Computed values

* Ga2Pd5Ge in Pbam: r2SCAN volume-specific absorption cross-section σ_abs/V of a small sphere in H₂O (400–700 nm) 21 μm²/μm³, volume-specific absorption cross-section σ_abs/V of a small sphere in H₂O (700–1350 nm) 6.1 μm²/μm³
* Ga3AgSc2 in P3m1: r2SCAN volume-specific absorption cross-section σ_abs/V of a small sphere in H₂O (400–700 nm) 12 μm²/μm³, volume-specific absorption cross-section σ_abs/V of a small sphere in H₂O (700–1350 nm) 3.4 μm²/μm³
* Sn3PdLa in I4mm: r2SCAN volume-specific absorption cross-section σ_abs/V of a small sphere in H₂O (400–700 nm) 13 μm²/μm³, volume-specific absorption cross-section σ_abs/V of a small sphere in H₂O (700–1350 nm) 4.0 μm²/μm³
* Cu4Mg2Ca3 in C2/m: r2SCAN volume-specific absorption cross-section σ_abs/V of a small sphere in H₂O (400–700 nm) 37 μm²/μm³, volume-specific absorption cross-section σ_abs/V of a small sphere in H₂O (700–1350 nm) 3.8 μm²/μm³
* Ga2PtLa2 in C2/m: r2SCAN volume-specific absorption cross-section σ_abs/V of a small sphere in H₂O (400–700 nm) 23 μm²/μm³, volume-specific absorption cross-section σ_abs/V of a small sphere in H₂O (700–1350 nm) 5.8 μm²/μm³
* URu2Rh in P4/mmm: r2SCAN volume-specific absorption cross-section σ_abs/V of a small sphere in H₂O (400–700 nm) 7.4 μm²/μm³, volume-specific absorption cross-section σ_abs/V of a small sphere in H₂O (700–1350 nm) 2.9 μm²/μm³
* Pt8ZnB2 in C2/m: r2SCAN volume-specific absorption cross-section σ_abs/V of a small sphere in H₂O (400–700 nm) 18 μm²/μm³, volume-specific absorption cross-section σ_abs/V of a small sphere in H₂O (700–1350 nm) 4.5 μm²/μm³
* Y4GeTe2S in P2/m: r2SCAN+rVV10 volume-specific absorption cross-section σ_abs/V of a small sphere in H₂O (400–700 nm) 16 μm²/μm³, volume-specific absorption cross-section σ_abs/V of a small sphere in H₂O (700–1350 nm) 12 μm²/μm³
* Rh16Zr6Si7 in Fm-3m: r2SCAN volume-specific absorption cross-section σ_abs/V of a small sphere in H₂O (400–700 nm) 12 μm²/μm³, volume-specific absorption cross-section σ_abs/V of a small sphere in H₂O (700–1350 nm) 4.0 μm²/μm³
* Cu2BSe3 in Cmc21: r2SCAN volume-specific absorption cross-section σ_abs/V of a small sphere in H₂O (400–700 nm) 3.6 μm²/μm³, volume-specific absorption cross-section σ_abs/V of a small sphere in H₂O (700–1350 nm) 22 μm²/μm³
* ScAuIn in P-62c: r2SCAN volume-specific absorption cross-section σ_abs/V of a small sphere in H₂O (400–700 nm) 14 μm²/μm³, volume-specific absorption cross-section σ_abs/V of a small sphere in H₂O (700–1350 nm) 3.5 μm²/μm³
* ScAu in Pm-3m: r2SCAN volume-specific absorption cross-section σ_abs/V of a small sphere in H₂O (400–700 nm) 26 μm²/μm³, volume-specific absorption cross-section σ_abs/V of a small sphere in H₂O (700–1350 nm) 9.4 μm²/μm³
* Bi2AgLa in P4/nmm: r2SCAN+rVV10 volume-specific absorption cross-section σ_abs/V of a small sphere in H₂O (400–700 nm) 13 μm²/μm³, volume-specific absorption cross-section σ_abs/V of a small sphere in H₂O (700–1350 nm) 6.8 μm²/μm³
* Ga13Mg3 in Amm2: r2SCAN volume-specific absorption cross-section σ_abs/V of a small sphere in H₂O (400–700 nm) 2.9 μm²/μm³, volume-specific absorption cross-section σ_abs/V of a small sphere in H₂O (700–1350 nm) 0.78 μm²/μm³
* AuPtMg3 in Fmmm: r2SCAN volume-specific absorption cross-section σ_abs/V of a small sphere in H₂O (400–700 nm) 22 μm²/μm³, volume-specific absorption cross-section σ_abs/V of a small sphere in H₂O (700–1350 nm) 4.6 μm²/μm³
* Ir3Li in Imm2: r2SCAN volume-specific absorption cross-section σ_abs/V of a small sphere in H₂O (400–700 nm) 8.1 μm²/μm³, volume-specific absorption cross-section σ_abs/V of a small sphere in H₂O (700–1350 nm) 3.1 μm²/μm³
* Fe3Mn2V4 in P-3m1: r2SCAN volume-specific absorption cross-section σ_abs/V of a small sphere in H₂O (400–700 nm) 11 μm²/μm³, volume-specific absorption cross-section σ_abs/V of a small sphere in H₂O (700–1350 nm) 4.7 μm²/μm³
* MnTcCeSi2 in I-4m2: r2SCAN volume-specific absorption cross-section σ_abs/V of a small sphere in H₂O (400–700 nm) 16 μm²/μm³, volume-specific absorption cross-section σ_abs/V of a small sphere in H₂O (700–1350 nm) 4.4 μm²/μm³
* PdSrLiAs2 in I-4m2: r2SCAN volume-specific absorption cross-section σ_abs/V of a small sphere in H₂O (400–700 nm) 16 μm²/μm³, volume-specific absorption cross-section σ_abs/V of a small sphere in H₂O (700–1350 nm) 12 μm²/μm³
* ErCuAl in P-62m: r2SCAN volume-specific absorption cross-section σ_abs/V of a small sphere in H₂O (400–700 nm) 16 μm²/μm³, volume-specific absorption cross-section σ_abs/V of a small sphere in H₂O (700–1350 nm) 5.6 μm²/μm³
* Sc2Y3S7 in C2/m: r2SCAN volume-specific absorption cross-section σ_abs/V of a small sphere in H₂O (400–700 nm) 1.6 μm²/μm³, volume-specific absorption cross-section σ_abs/V of a small sphere in H₂O (700–1350 nm) 8.5 μm²/μm³
* Zn3IrCa3 in C2/m: r2SCAN volume-specific absorption cross-section σ_abs/V of a small sphere in H₂O (400–700 nm) 26 μm²/μm³, volume-specific absorption cross-section σ_abs/V of a small sphere in H₂O (700–1350 nm) 6.5 μm²/μm³
* TiZnSn in Amm2: r2SCAN volume-specific absorption cross-section σ_abs/V of a small sphere in H₂O (400–700 nm) 13 μm²/μm³, volume-specific absorption cross-section σ_abs/V of a small sphere in H₂O (700–1350 nm) 4.7 μm²/μm³
* Sn2Pt2Pd3 in C2/m: r2SCAN volume-specific absorption cross-section σ_abs/V of a small sphere in H₂O (400–700 nm) 22 μm²/μm³, volume-specific absorption cross-section σ_abs/V of a small sphere in H₂O (700–1350 nm) 5.5 μm²/μm³
* BaCu4SnP2 in P4/mmm: r2SCAN volume-specific absorption cross-section σ_abs/V of a small sphere in H₂O (400–700 nm) 21 μm²/μm³, volume-specific absorption cross-section σ_abs/V of a small sphere in H₂O (700–1350 nm) 8.7 μm²/μm³
* SnY4Te3 in I4/mmm: r2SCAN+rVV10 volume-specific absorption cross-section σ_abs/V of a small sphere in H₂O (400–700 nm) 17 μm²/μm³, volume-specific absorption cross-section σ_abs/V of a small sphere in H₂O (700–1350 nm) 14 μm²/μm³
* Zr2Cu2In in P4/mbm: r2SCAN volume-specific absorption cross-section σ_abs/V of a small sphere in H₂O (400–700 nm) 14 μm²/μm³, volume-specific absorption cross-section σ_abs/V of a small sphere in H₂O (700–1350 nm) 4.7 μm²/μm³
* CaSc5Au6 in Immm: r2SCAN volume-specific absorption cross-section σ_abs/V of a small sphere in H₂O (400–700 nm) 28 μm²/μm³, volume-specific absorption cross-section σ_abs/V of a small sphere in H₂O (700–1350 nm) 8.2 μm²/μm³
* In2MoTeO8 in Cmmm: r2SCAN volume-specific absorption cross-section σ_abs/V of a small sphere in H₂O (400–700 nm) 9.9 μm²/μm³, volume-specific absorption cross-section σ_abs/V of a small sphere in H₂O (700–1350 nm) 6.1 μm²/μm³
* WVNb in P4/nmm: r2SCAN volume-specific absorption cross-section σ_abs/V of a small sphere in H₂O (400–700 nm) 11 μm²/μm³, volume-specific absorption cross-section σ_abs/V of a small sphere in H₂O (700–1350 nm) 4.2 μm²/μm³
* Au5Ge2Sb2 in C2/m: r2SCAN volume-specific absorption cross-section σ_abs/V of a small sphere in H₂O (400–700 nm) 16 μm²/μm³, volume-specific absorption cross-section σ_abs/V of a small sphere in H₂O (700–1350 nm) 4.5 μm²/μm³
* cubic ScB12: r2SCAN volume-specific absorption cross-section σ_abs/V of a small sphere in H₂O (400–700 nm) 10 μm²/μm³, volume-specific absorption cross-section σ_abs/V of a small sphere in H₂O (700–1350 nm) 16 μm²/μm³